With CCSD(T)//ωB97X-D3(BJ), we obtain for the gas-phase dissociative ionization e⁻ + GaMe(OEt) → Ga(OEt)⁺ + CH3 + 2 e⁻ (remark: not checked against measurements) a minimum energy thermochemically required for the reaction at 0 K of 9.90 eV.
With CCSD(T)//ωB97X-D3(BJ), we obtain for the gas-phase ion-pair dissociation e⁻ + VOCl → VCl⁺ + O⁻ + e⁻ (remark: not checked against measurements; some of this molecule's thresholds have a large triples correction) a minimum energy thermochemically required for the reaction at 0 K of 12.76 eV.
With r2SCAN-D4//ωB97X-D3(BJ), we obtain for the Ru(CO)4⁺ + F + 2e⁻ channel in electron ionization of gaseous RuF(CO)4 (remark: not checked against measurements) a minimum energy thermochemically required for the reaction at 0 K of 11.31 eV.
With r2SCAN-D4//ωB97X-D3(BJ), we obtain for the gas-phase ion-pair formation e⁻ + Co(CO)2 → Co(CO)⁻ + CO⁺ + e⁻ (remark: not checked against measurements; the double hybrid and the other functionals disagree) a minimum energy thermochemically required for the reaction at 0 K of 14.88 eV.
Calculations on the gas-phase dissociative electron attachment e⁻ + BH(NEtMe) → B(NEtMe) + H⁻ with r2SCAN-D4//ωB97X-D3(BJ) (remark: not checked against measurements) yield a minimum energy thermochemically required for the reaction at 0 K of 2.58 eV.
With ωB97M-V//ωB97X-D3(BJ), we obtain for gas-phase SiH3⁺ formation via e⁻ + AlH(SiH3) → AlH + SiH3⁺ + 2e⁻ (remark: not checked against measurements) a minimum energy thermochemically required for the reaction at 0 K of 9.37 eV.
With PBE0-D3(BJ)//ωB97X-D3(BJ), we obtain for the SiClBr⁺ + Cl + 2e⁻ channel in electron ionization of gaseous SiCl2Br (remark: not checked against measurements) a minimum energy thermochemically required for the reaction at 0 K of 12.27 eV.
With ωB97M-V//ωB97X-D3(BJ), we obtain for dissociative electron attachment to gas-phase MoCl2(NH2) yielding Cl⁻ and MoCl(NH2) (remark: not checked against measurements) a minimum energy thermochemically required for the reaction at 0 K of 0.63 eV.